Simulation summary

CdZnO2 (space group I-42d, tetragonal) by a calculation of effective masses (r²SCAN on HSE06's structure, without spin-orbit coupling) -> lowest hole effective mass in any crystal direction 1.62 m0, maximum eigenvalue of the hole effective-mass tensor 1.62 m0, separation ΔE between the top valence band and the next lower band at the hole band edge 0.03 eV, minimum energy separation to the next conduction band for states near the CBM 4.90 eV, smallest energy separation to the next band among states near the valence band maximum 0.00 eV, r2SCAN mean effective mass m* of the heavier carrier type 1.62 m0
Ba2SeS (space group R-3m, rhombohedral) by a calculation of effective masses (r²SCAN on HSE06's structure, without spin-orbit coupling) -> lowest hole effective mass in any crystal direction 0.97 m0, maximum eigenvalue of the hole effective-mass tensor 1.00 m0, separation ΔE between the top valence band and the next lower band at the hole band edge 0.00 eV, minimum same-k energy spacing from the lowest conduction band to the next near the conduction band minimum in r²SCAN 2.77 eV, smallest energy separation to the next band among states near the valence band maximum 0.00 eV, splitting between the spin-up and spin-down conduction band minima 0.00 eV
3R-copper indium oxide by DFT (r2SCAN) -> lowest hole effective mass in any crystal direction 1.99 m0, maximum eigenvalue of the hole effective-mass tensor 10.83 m0, separation ΔE between the top valence band and the next lower band at the hole band edge 0.73 eV, minimum energy separation to the next conduction band for states near the CBM 3.68 eV, smallest r²SCAN direct gap between the top two valence bands near the band edge 0.32 eV
GaSeBr (space group P3m1, trigonal) by a calculation of effective masses (r²SCAN on HSE06+D3's structure, without spin-orbit coupling) -> lowest hole effective mass in any crystal direction 1.75 m0, maximum eigenvalue of the hole effective-mass tensor 4.07 m0, separation ΔE between the top valence band and the next lower band at the hole band edge 0.00 eV, minimum energy separation to the next conduction band for states near the CBM 3.40 eV, smallest energy separation to the next band among states near the valence band maximum 0.00 eV
ZnSiSbAs (space group Cc) by DFT (r2SCAN) -> lowest hole effective mass in any crystal direction 0.16 m0, maximum eigenvalue of the hole effective-mass tensor 0.46 m0, hole density-of-states effective mass 0.30 m0, separation ΔE between the top valence band and the next lower band at the hole band edge 0.16 eV, smallest energy separation to the next band among states near the valence band maximum 0.09 eV, abs(Ev↑ − Ev↓) 0.00 eV
K2RhInH6 (space group R3m) by a calculation of effective masses (r²SCAN on HSE06's structure, without spin-orbit coupling) -> lowest hole effective mass in any crystal direction 2.31 m0, maximum eigenvalue of the hole effective-mass tensor 3.60 m0, separation ΔE between the top valence band and the next lower band at the hole band edge 1.22 eV, minimum energy separation to the next conduction band for states near the CBM 1.89 eV, smallest energy separation to the next band among states near the valence band maximum 1.11 eV, splitting between the spin-up and spin-down conduction band minima 0.00 eV
RbNbSe2 (space group P63/mmc) by a calculation of effective masses (r²SCAN on HSE06's structure, without spin-orbit coupling) -> lowest hole effective mass in any crystal direction 0.36 m0, maximum eigenvalue of the hole effective-mass tensor 0.72 m0, separation ΔE between the top valence band and the next lower band at the hole band edge 0.77 eV, minimum energy separation to the next conduction band for states near the CBM 0.00 eV, smallest energy separation to the next band among states near the valence band maximum 0.52 eV, r2SCAN mean effective mass m* of the heavier carrier type 0.86 m0
LiCaSb (space group Pnma, orthorhombic) by a calculation of effective masses (r²SCAN on HSE06+D3's structure, without spin-orbit coupling) -> lowest hole effective mass in any crystal direction 0.13 m0, maximum eigenvalue of the hole effective-mass tensor 0.61 m0, separation ΔE between the top valence band and the next lower band at the hole band edge 0.24 eV, minimum energy separation to the next conduction band for states near the CBM 0.00 eV, smallest energy separation to the next band among states near the valence band maximum 0.17 eV, r2SCAN mean effective mass m* of the heavier carrier type 0.47 m0
CuHgAlSe3 (space group Cm, monoclinic) by a calculation of effective masses (r²SCAN on HSE06's structure, without spin-orbit coupling) -> lowest hole effective mass in any crystal direction 0.25 m0, maximum eigenvalue of the hole effective-mass tensor 26.62 m0, separation ΔE between the top valence band and the next lower band at the hole band edge 0.37 eV, minimum energy separation to the next conduction band for states near the CBM 1.92 eV, smallest energy separation to the next band among states near the valence band maximum 0.30 eV, r2SCAN mean effective mass m* of the heavier carrier type 0.65 m0
aluminum iodide (space group R-3, rhombohedral) by a calculation of effective masses (r²SCAN on HSE06+D3's structure, without spin-orbit coupling) -> lowest hole effective mass in any crystal direction 1.08 m0, maximum eigenvalue of the hole effective-mass tensor 2.48 m0, separation ΔE between the top valence band and the next lower band at the hole band edge 0.10 eV, minimum energy separation to the next conduction band for states near the CBM 1.30 eV, smallest energy separation to the next band among states near the valence band maximum 0.00 eV, r2SCAN mean effective mass m* of the heavier carrier type 1.33 m0
Y2GeBr2 (space group R-3m, rhombohedral) by r²SCAN+D4 -> lowest hole effective mass in any crystal direction 0.75 m0, maximum eigenvalue of the hole effective-mass tensor 25.33 m0, separation ΔE between the top valence band and the next lower band at the hole band edge 0.00 eV, average in-plane electron effective mass 0.26 m0
SmSI-type hafnium nitride chloride by r²SCAN+D4 -> lowest hole effective mass in any crystal direction 0.93 m0, maximum eigenvalue of the hole effective-mass tensor 1.64 m0, separation ΔE between the top valence band and the next lower band at the hole band edge 1.56 eV, mean valence-band hole mass parallel to the layers 1.64 m0
Ra2BiSbO6 (space group Fm-3m, cubic) by a calculation of effective masses (r²SCAN on HSE06's structure, without spin-orbit coupling) -> lowest hole effective mass in any crystal direction 0.70 m0, maximum eigenvalue of the hole effective-mass tensor 0.70 m0, separation ΔE between the top valence band and the next lower band at the hole band edge 1.16 eV, minimum energy separation to the next conduction band for states near the CBM 2.82 eV, smallest energy separation to the next band among states near the valence band maximum 1.06 eV
dibarium silicide (space group Pnma, orthorhombic) by a calculation of effective masses (r²SCAN on HSE06's structure, without spin-orbit coupling) -> lowest hole effective mass in any crystal direction 0.22 m0, maximum eigenvalue of the hole effective-mass tensor 1.22 m0, separation ΔE between the top valence band and the next lower band at the hole band edge 0.29 eV, minimum energy separation to the next conduction band for states near the CBM 0.58 eV, smallest energy separation to the next band among states near the valence band maximum 0.19 eV, splitting between the spin-up and spin-down conduction band minima 0.00 eV
BaSrHfZrO6 (space group F-43m, cubic) by a calculation of effective masses (r²SCAN on HSE06's structure, without spin-orbit coupling) -> lowest hole effective mass in any crystal direction 2.03 m0, maximum eigenvalue of the hole effective-mass tensor 2.03 m0, separation ΔE between the top valence band and the next lower band at the hole band edge 0.00 eV, minimum energy separation to the next conduction band for states near the CBM 0.00 eV, smallest energy separation to the next band among states near the valence band maximum 0.00 eV
cadmium orthosilicate (space group I-42m, tetragonal) by a calculation of effective masses (r²SCAN on HSE06's structure, without spin-orbit coupling) -> lowest hole effective mass in any crystal direction 1.97 m0, maximum eigenvalue of the hole effective-mass tensor 2.72 m0, separation ΔE between the top valence band and the next lower band at the hole band edge 0.51 eV, minimum energy separation to the next conduction band for states near the CBM 5.00 eV, smallest energy separation to the next band among states near the valence band maximum 0.20 eV
CuGa2Si2As5 (space group C2, monoclinic) by DFT (r2SCAN) -> lowest hole effective mass in any crystal direction 0.13 m0, maximum eigenvalue of the hole effective-mass tensor 1.77 m0, hole density-of-states effective mass 0.47 m0, separation ΔE between the top valence band and the next lower band at the hole band edge 0.20 eV, smallest energy separation to the next band among states near the valence band maximum 0.14 eV, abs(Ev↑ − Ev↓) 0.00 eV
GaSnSbO6 (space group P312) by a calculation of effective masses (r²SCAN on HSE06's structure, without spin-orbit coupling) -> lowest hole effective mass in any crystal direction 1.07 m0, maximum eigenvalue of the hole effective-mass tensor 12.18 m0, separation ΔE between the top valence band and the next lower band at the hole band edge 0.74 eV, minimum same-k energy spacing from the lowest conduction band to the next near the conduction band minimum in r²SCAN 4.93 eV, smallest energy separation to the next band among states near the valence band maximum 0.00 eV
CaSnSiO5 (space group C2/c, monoclinic) by a calculation of effective masses (r²SCAN on HSE06's structure, without spin-orbit coupling) -> lowest hole effective mass in any crystal direction 1.33 m0, maximum eigenvalue of the hole effective-mass tensor 24.76 m0, separation ΔE between the top valence band and the next lower band at the hole band edge 0.46 eV, minimum energy separation to the next conduction band for states near the CBM 2.60 eV, smallest energy separation to the next band among states near the valence band maximum 0.29 eV
monoclinic silver antimony sulfide (space group C2/c, monoclinic) by a calculation of effective masses (r²SCAN on HSE06's structure, without spin-orbit coupling) -> lowest hole effective mass in any crystal direction 1.19 m0, maximum eigenvalue of the hole effective-mass tensor 2.42 m0, separation ΔE between the top valence band and the next lower band at the hole band edge 0.29 eV, minimum energy separation to the next conduction band for states near the CBM 0.21 eV, smallest energy separation to the next band among states near the valence band maximum 0.07 eV, r2SCAN mean effective mass m* of the heavier carrier type 1.53 m0
Tl5O2Cl (space group Pm, monoclinic) by a calculation of effective masses (r²SCAN on HSE06's structure, without spin-orbit coupling) -> lowest hole effective mass in any crystal direction 0.16 m0, maximum eigenvalue of the hole effective-mass tensor 2.23 m0, separation ΔE between the top valence band and the next lower band at the hole band edge 0.63 eV, minimum energy separation to the next conduction band for states near the CBM 0.02 eV, smallest energy separation to the next band among states near the valence band maximum 0.51 eV, r2SCAN mean effective mass m* of the heavier carrier type 0.40 m0
half-Heusler ScPtSb (space group F-43m, cubic) by a calculation of effective masses (r²SCAN on HSE06+D3's structure, without spin-orbit coupling) -> lowest hole effective mass in any crystal direction 0.37 m0, maximum eigenvalue of the hole effective-mass tensor 0.37 m0, separation ΔE between the top valence band and the next lower band at the hole band edge 0.00 eV, minimum energy separation to the next conduction band for states near the CBM 0.78 eV, smallest energy separation to the next band among states near the valence band maximum 0.00 eV, limited m*_DOS for electrons (r2SCAN) 2.77 m0
NbSe2Br2 (space group C2/m) by a calculation of effective masses (r²SCAN on HSE06+D3's structure, without spin-orbit coupling) -> lowest hole effective mass in any crystal direction 0.81 m0, maximum eigenvalue of the hole effective-mass tensor 4.94 m0, separation ΔE between the top valence band and the next lower band at the hole band edge 1.06 eV, minimum energy separation to the next conduction band for states near the CBM 0.81 eV, smallest energy separation to the next band among states near the valence band maximum 0.82 eV
NaNbSe2 (space group P63/mmc, hexagonal) by a calculation of effective masses (r²SCAN on HSE06's structure, without spin-orbit coupling) -> lowest hole effective mass in any crystal direction 0.51 m0, maximum eigenvalue of the hole effective-mass tensor 0.93 m0, separation ΔE between the top valence band and the next lower band at the hole band edge 0.90 eV, minimum energy separation to the next conduction band for states near the CBM 0.59 eV, smallest energy separation to the next band among states near the valence band maximum 0.57 eV, r2SCAN mean effective mass m* of the heavier carrier type 0.73 m0